According to PBEsol, the band of the Si-O stretch of OH bonded to Si (mixed with the bend of OH bonded to Si; motion of the slab's own bonds; the higher in wavenumber of 2 such; one mode per cell) at the reacting site after the step O-HfCl2(OH)* + H2O → O-HfCl(OH)2* + HCl (earlier: HfCl4 binds at O-H and loses Cl as HCl, then H2O replaces the grafted group's Cl with OH, releasing HCl) on α-cristobalite SiO2(101) with 4.9 single silanols per nm² (1.6 nm² cell) (remark: the product may have lower forms) has an average length of the stretching bonds of 1.620 angstrom.